1. Rb₂AgTlF₆ (space group C2/m): HSE06 hybrid DFT minimum distance from F to its nearest neighbors 2.170 angstrom, largest F–ligand distance in the first coordination shell 2.453 angstrom
2. Na₂CuF₄ (space group P2₁/c): r2SCAN meta-GGA minimum distance from F to its nearest neighbors 1.903 angstrom, largest F–ligand distance in the first coordination shell 1.938 angstrom
3. C₁₈H₁₀F₂N₂O₄ (space group P1̄), under 2 GPa pressure: r²SCAN+D3(BJ) (remark: doubtful: two programs disagree under rVV10) minimum distance from F to its nearest neighbors 1.340 angstrom, largest F–ligand distance in the first coordination shell 1.340 angstrom
4. V2OF5 (space group C2), -1.2% biaxial strain in the (001) plane: r2SCAN meta-GGA (remark: doubtful: the cells may be in different spin or electronic states, so their differences needn't come from the stated change) minimum distance from F to its nearest neighbors 1.921 angstrom, largest F–ligand distance in the first coordination shell 1.969 angstrom, strain perpendicular to the (001) plane 0.725 %
5. CH₃F (space group P2₁/c): rVV10 minimum distance from F to its nearest neighbors 1.435 angstrom, largest F–ligand distance in the first coordination shell 1.435 angstrom
6. In₂F₃ (space group C2/m): HSE06 hybrid DFT minimum distance from F to its nearest neighbors 2.169 angstrom, largest F–ligand distance in the first coordination shell 2.897 angstrom
7. Rb₂SnH₅F (space group I4mm), uniaxially strained by +2.25% along [100]: HSE06 hybrid DFT (remark: doubtful: two programs disagree under PBEsol) minimum distance from F to its nearest neighbors 2.174 angstrom, largest F–ligand distance in the first coordination shell 2.174 angstrom
8. C₂₈H₂₀F₄N₆ (space group P2₁/m), under 3 GPa pressure: rVV10 (remark: doubtful) minimum distance from F to its nearest neighbors 1.362 angstrom, largest F–ligand distance in the first coordination shell 1.362 angstrom
9. CuAgBiF₈ (space group Cm): r2SCAN meta-GGA minimum distance from F to its nearest neighbors 1.849 angstrom, largest F–ligand distance in the first coordination shell 2.288 angstrom
10. C4H3F2N (space group Pbca), at 3 GPa: r²SCAN+D3(BJ) (remark: doubtful) minimum distance from F to its nearest neighbors 1.338 angstrom, largest F–ligand distance in the first coordination shell 1.345 angstrom, relative change in volume ΔV/V0 -13.11 %
11. tetrafluorosilane (space group C2/c): HSE06+D3 minimum distance from F to its nearest neighbors 1.564 angstrom, largest F–ligand distance in the first coordination shell 1.564 angstrom
12. BaAg₂CuF₈ (space group I4̄): r2SCAN meta-GGA (remark: doubtful: two programs disagree under PBEsol) minimum distance from F to its nearest neighbors 1.911 angstrom, largest F–ligand distance in the first coordination shell 1.944 angstrom
13. tetrafluoromethane (space group C2/c): r²SCAN+D3(BJ) minimum distance from F to its nearest neighbors 1.324 angstrom, largest F–ligand distance in the first coordination shell 1.324 angstrom
14. BaAg₂IrF₈ (space group P2/m): r2SCAN meta-GGA minimum distance from F to its nearest neighbors 1.950 angstrom, largest F–ligand distance in the first coordination shell 2.905 angstrom